compound & symmetry & case & theory & remark & E$_{surf}$ [J/m^2] \\
\hline
K2NiF4-type CoK$_2$F$_4$(001) surface & - & 19.6 Å slab & LDA & - & 0.3 \\
In$_4$ZnPd(101) surface & #123 & 14.8 Å slab & PET-OMat-S (machine-learned potential) & - & 0.5 \\
V$_2$Nb(10$\bar{1}$0) surface & #194 & 8.7 Å slab & r2SCAN+SOC & doubtful: it includes the strain energy of another functional's geometry & 2.7 \\
Bi$_2$SnHg(11$\bar{2}$0) surface & #166 & 4.4 Å slab & PET-OMat-S (machine-learned potential) & - & 0.2 \\
MoTa$_3$(010) surface & #11 & 6.9 Å slab & GGA-PBEsol & - & 2.8 \\
lithium azide (LiN$_3$) & #12 & (010) surface, 11.5 Å slab & r²SCAN & - & 0.2 \\
TaTi$_5$N$_6$(010) surface & #12 & 13.5 Å slab & r2SCAN+D3(BJ)-ATM+SOC & doubtful: it includes the strain energy of another functional's geometry & 3.1 \\
Pt$_8$Mo(110) surface & #139 & 11.8 Å slab & PET-OMat-S (machine-learned potential) & - & 1.7 \\
CoYSb$_2$(100) surface & #129 & 8.5 Å slab & r²SCAN & - & 1.0 \\
AlIn$_2$P$_3$(110) surface & #36 & 8.0 Å slab & LDA & doubtful: it includes the strain energy of another functional's geometry & 0.8 \\
AuSrAs(110) surface & #109 & 6.2 Å slab & HSE03 & doubtful: it includes the strain energy of another functional's geometry & 0.6 \\
Zn$_4$YSr$_3$(110) surface & #123 & 7.9 Å slab & HISS & doubtful: it includes the strain energy of another functional's geometry & 0.7 \\